Mg3Ni2In4 (C2/m) was studied in r2SCAN, where its reflectance at 450 nm equals 66 %, its reflectance at 550 nm equals 66 %, its reflectance at 633 nm equals 68 % and its reflectance at 650 nm equals 69 %. Within r2SCAN, La3PdIn12 (P4/mmm) is found to have a reflectance at 450 nm of 65 %, a reflectance at 550 nm of 70 %, a reflectance at 633 nm of 73 % and a reflectance at 650 nm of 73 %. SrCa2YPd (P4/mmm) was studied in r2SCAN, where its reflectance at 450 nm equals 58 %, its reflectance at 550 nm equals 65 %, its reflectance at 633 nm equals 65 % and its reflectance at 650 nm equals 63 %. Within r2SCAN, LaCo2Al9 (P6/mmm) is found to have a reflectance at 450 nm of 51 %, a reflectance at 550 nm of 60 %, a reflectance at 633 nm of 62 % and a reflectance at 650 nm of 62 %. Within r2SCAN, Y2Ag3AuAl4 (P-4m2) is found to have a reflectance at 450 nm of 45 %, a reflectance at 550 nm of 41 %, a reflectance at 633 nm of 57 % and a reflectance at 650 nm of 62 %. YAu7Ga5 (Imm2) was studied in r2SCAN, where its reflectance at 450 nm equals 67 %, its reflectance at 550 nm equals 72 %, its reflectance at 633 nm equals 75 % and its reflectance at 650 nm equals 75 %. BaZn2Al2 (I4/mmm) was studied in r2SCAN, where its reflectance at 450 nm equals 54 %, its reflectance at 550 nm equals 54 %, its reflectance at 633 nm equals 53 % and its reflectance at 650 nm equals 52 %. VFeRhIr (I-4m2) was studied in r2SCAN, where its reflectance at 450 nm equals 67 %, its reflectance at 550 nm equals 65 %, its reflectance at 633 nm equals 63 % and its reflectance at 650 nm equals 63 %. Zr3Ni2Zn3 (P-62m) was studied in r2SCAN, where its reflectance at 450 nm equals 56 %, its reflectance at 550 nm equals 55 %, its reflectance at 633 nm equals 57 % and its reflectance at 650 nm equals 57 %. La6SnS5 (C2/m) was studied in r2SCAN+rVV10, where its reflectance at 450 nm equals 26 %, its reflectance at 550 nm equals 26 %, its reflectance at 633 nm equals 36 % and its reflectance at 650 nm equals 37 %. Within r2SCAN, In4Ga5Sn2 (P2/m) is found to have a reflectance at 450 nm of 84 %, a reflectance at 550 nm of 85 %, a reflectance at 633 nm of 86 % and a reflectance at 650 nm of 86 %. LaGa3 (C2/m) was studied in r2SCAN, where its reflectance at 450 nm equals 57 %, its reflectance at 550 nm equals 56 %, its reflectance at 633 nm equals 56 % and its reflectance at 650 nm equals 56 %.